First-principles data

- Al0.375In0.625P/AlP0.375As0.625 heterojunction on GaAs(001): HSE06 + SOC band offset CBM(second layer) − CBM(first layer) -0.299 eV, band offset VBM(first layer) − VBM(second layer) 0.049 eV, calculated energy gap of the first layer 2.185 eV, calculated energy gap of the second layer 1.935 eV
- Al0.625Ga0.375As0.125Sb0.875/InAs heterojunction on InAs(001): HSE06 + SOC band offset CBM(second layer) − CBM(first layer) -1.344 eV, band offset VBM(first layer) − VBM(second layer) 0.298 eV, calculated energy gap of the first layer 1.345 eV, calculated energy gap of the second layer 0.300 eV
- La0.5Bi0.5Sc0.5In0.5O3/KTaO3 on KTaO3(001): a dielectric-dependent hybrid + SOC (remark: this method failed a lab check: barrier for electrons) band offset CBM(second layer) − CBM(first layer) -1.163 eV
- Ga0.8125In0.1875As/GaSb0.125As0.875 heterojunction on InP(001): HSE06 + SOC band offset CBM(second layer) − CBM(first layer) 0.093 eV, band offset VBM(first layer) − VBM(second layer) -0.150 eV, calculated energy gap of the first layer 0.626 eV, calculated energy gap of the second layer 0.569 eV